TiBa2SiO6 (space group No. 8) was studied in r2SCAN+rVV10, where its calculated density equals 4.44 g cm⁻³ and its cohesion energy equals 6.42 eV/atom.

RbCl3 (space group No. 166) was studied in r2SCAN+rVV10, where its highest hole effective mass in any crystal direction equals 6.65 m_0, its separation ΔE between the top valence band and the next lower band at the hole band edge equals 0.31 eV, its smallest vertical gap to the next band up among states near the conduction band edge equals 4.04 eV, its minimum splitting between the top two valence bands near the VBM equals 0.00 eV, its absolute CBM offset between spin channels equals 0.00 eV and its magnitude of the exchange splitting of the valence band edge equals 0.00 eV.

Ta2Zr (space group No. 139) was studied in r2SCAN+rVV10, where its formation enthalpy equals 0.1 eV/atom.

Within r2SCAN, Ti3Li5Ge2B5O20 (space group No. 63) is found to have a calculated density of 3.98 g cm⁻³, a ΔE vs. competing phases of 113 meV/atom and a cohesion energy of 5.88 eV/atom.